Computed values

crystal  space group  system  method  computed band gap [eV]
CoCu3  Pm-3m, No. 221  tetrahedral magnetic structure  HSE06 hybrid DFT  0.00
Cd5Mg3S7Te  Cm  -  GW (G0W0 from r2SCAN)  2.73
ZrTiNi4Te6  Pm, No. 6  -  M06-SX  0.00
Ti3TaMn4  Pmmm, No. 47  -  AM05  0.00
Ge6H18F2N2Pd  C2/m, No. 12  -  HSE06 hybrid DFT  4.07
Co5AlCu  I4mm  on the lattice of Co5NiCu  HSE06 hybrid DFT  0.00
Hg3Zn3SSe5  P3m1, No. 156  -  vdW-DF-cx  0.00
TaSnTeS2Se  Cm, No. 8  -  rVV10  0.00